First-principles data

diffusion of the pair of substitutional Al and a vacancy on Co sites along the Σ11 (113)[1-10] symmetric tilt grain boundary in fluorite CoSi2
functional: PBEsol
remark: not checked against measurements; the defect's lowest form includes an antisite, and might come apart
defect segregation energy with respect to bulk CoSi2 (negative = bound): -1.79 eV

diffusion of the Si vacancy along the coincidence interface of Si-terminated CoSi2(111) with two sheets of graphene, 3:7 surface unit cell match, twist angle 10.9°, graphene strain 0.1% and 0.1%
functional: r2SCAN+rVV10
remark: the same calculation in r2SCAN missed its lab check; an idealized interface
defect segregation energy with respect to bulk CoSi2 (negative = bound): -0.83 eV